RuIn3 (P42/mnm), (100) surface, 10.5 Å film
functional: PBEsol
work function φ: 4.11 eV

V3Ni2 (I4/mmm, no. 139), (001) surface, d_slab = 9.5 Å
functional: vdW-DF
work function φ: 4.61 eV

V4Rh5, (100) film, parent-cubic {110} orientation, with a thickness of about 8 Å
functional: HSE12
work function φ: 4.27 eV

BaAuO2 (R-3m, no. 166), (11-20) surface, d_slab = 8.4 Å
functional: BEEF-vdW
work function φ: 4.71 eV

NbMoS2Se2 (Cm, no. 8), sheet, 2-layer stack
functional: r²SCAN+D3(BJ)-ATM
remark: doubtful
work function φ: 5.72 eV

Ti2WB2, (100) film, about 9 Å thick, orientation given in the ordered crystal's axes, with scandium in place of the outermost titanium
functional: SG4
work function φ: 3.28 eV

Ba2PdGe (R3m, no. 160), (11-20) surface, d_slab = 4.5 Å
functional: WC
work function φ: 1.91 eV

Pt5Ni4Cu (P4/mmm, no. 123), (110) surface, d_slab = 7.6 Å
functional: r²SCAN+rVV10
work function φ: 5.22 eV

CaLaNi4Ge2 (P-6m2, no. 187), (11-20) surface, d_slab = 4.1 Å
functional: PBEsol
work function φ: 3.73 eV

HfZrGa2 (I41md, no. 109), (110) surface, d_slab = 4.1 Å
functional: LDA
remark: doubtful
work function φ: 4.72 eV

Ti3Rh4Au (R-3m, no. 166), (10-10) surface, d_slab = 3.8 Å
functional: HSE06
work function φ: 4.15 eV

Ba5Sr4 (I4/mmm, no. 139), (100) surface, d_slab = 7.2 Å
functional: PBEsol
work function φ: 2.47 eV

CaCoNi2Ga4 (R-3m, no. 166), (11-20) surface, d_slab = 8.0 Å
functional: HSE12s
work function φ: 4.15 eV

ZrB12 (Fm-3m, no. 225), (001) surface, d_slab = 3.7 Å
functional: HSE06
work function φ: 6.10 eV

Pd3Cu (Pm-3m), (311) surface, 11.5 Å film
functional: HSE06
work function φ: 4.91 eV

RhCo (P4mm), (110) surface, 5.5 Å film
functional: HSE06
remark: doubtful: the k-mesh, or the interpolation on it, may be too coarse
work function φ: 4.41 eV